Computed values

According to r2SCAN+D3(BJ), monoclinic P1 S2 Se1 Zn1 (C2/m) has an electron effective mass m* of 0.27 m_0.

According to optPBE-vdW, P substituting for Se (site 1 of 3) in HgZn3Se4 (Pmn21) (1 in 16) has a computed max. energy gap near EF of 0.484 eV and a computed gap between the highest occupied and lowest unoccupied levels of 0.000 eV.

According to LDA, wolframite-type magnesium tungsten oxide (001) (P2/c) (9.9 Å slab) has an electron affinity (EA) of 4.4 eV.

According to HLE16, tetragonal Mg5 O6 Zn1 (110) (P-4m2) (4.0 Å slab) has an electron affinity (EA) of 3.0 eV.

At the HSE06 level, TiO2(B) (C2/m) shows a mean interatomic distance between titanium and its 5 nearest neighbouring atoms of 1.921 angstrom.

According to HSE06, Hf2Ni2GaSb (I-42d) has a volume of 17 Å3/atom.

At the HSE06 level, Ge substituting for As in Pt5GaAs (P4/mmm) (1 in 4) shows a density of electronic states g(E) within roughly 0.4 eV on either side of the Fermi level of 0.172 states/eV per atom.

At the HSE12s level, trigonal ordered Sr0.5Ca0.5AuZn (11-20) (P-3m1) (4.5 Å slab) shows a work function Φ of 3.1 eV.

At the PBEsol level, trigonal Ir7 Rh2 (11-20) (P-31m) (9.4 Å slab) shows a density of electronic states g(E) within roughly 0.2 eV on either side of the Fermi level of 1.170 states/eV per atom.

At the rVV10 level, selenium substituting for chlorine (2-fold site) in monoclinic Cl3 I1 Nb1 (C2/m) (1 in every 18 substituted) (remark: doubtful) shows a computed max. energy gap near EF of 0.615 eV.

According to optB88-vdW, the (001) surface of orthorhombic dihafnium nitride (Hf2N) (Pnnm) (8.0 Å slab) has a work function Φ of 3.5 eV.

At the HSE06 level, Cl substituting for As in MgGeAs2 (I-42d) (1 in 16) shows a computed max. energy gap near EF of 0.540 eV, a computed gap between the highest occupied and lowest unoccupied levels of 0.540 eV, a cell spin magnetic moment of 2 μB and a highest spin magnetic moment among all atomic sites of 0.264 μB.

According to revTPSS, orthorhombic Ir2 Nb1 Sb2 Y1 (Pmn21) (remark: doubtful: it includes the strain energy of another functional's geometry) has an E_f of -0.7 eV atom⁻¹.

At the BEEF-vdW level, orthorhombic Sb1 Sc1 Te1 (010) (Pnma) (8.1 Å slab) shows a work function Φ of 4.8 eV.

At the vdW-DF-cx level, orthorhombic Cd1 Sb2 Sr2 (Cmc21) (remark: doubtful: it includes the strain energy of another functional's geometry) shows an E_f of -0.9 eV atom⁻¹.

According to r2SCAN+D3(BJ), an ultrathin sheet of monoclinic S1 Sb2 Se1 Te1 (C2/m) (thickness of 2 layers) has a mean nearest-neighbor separation of 2.824 angstrom, a geometric thickness (center to center of the outermost atoms) of 16.91 angstrom and a mean interlayer distance of 9.894 angstrom.

According to HSE06+D3, a sheet of Hf3S3Se2Te (R3) (1 layer) has a computed band-gap energy of 1.2 eV.

According to PET-MAD-S 1.6 (machine-learned potential), monoclinic B1 Br1 Mg2 N2 (C2/c) has a volume of 15 Å3/atom.

According to HISS, RhCu2Al3 (P-3m1) has a density of electronic states g(E) within roughly 0.2 eV on either side of the Fermi level of 0.172 states/eV per atom.

At the PBEsol level, monoclinic C6 Nb1 Sc3 Ta2 (C2/m) shows an E_f of -0.7 eV atom⁻¹.

At the MS1 level, the (11-20) surface of AuCu (R-3m) (12.7 Å film) shows a density of electronic states g(E) within roughly 0.2 eV on either side of the Fermi level of 0.331 states/eV per atom.

At the HSE06 level, orthorhombic Au2 Cu1 Sn3 (Cmcm) shows a computed band-gap energy of 0.0 eV.

According to HSE06, hexagonal C2 Ge1 In1 Sc4 (11-20) (P-6m2) (8.2 Å slab) has a work function Φ of 2.9 eV.

At the r2SCAN+rVV10 level, W substituting for As in Ge2As2Te5 (P-3m1) (1 in 8) shows a ΔE_sub of 0.9 eV.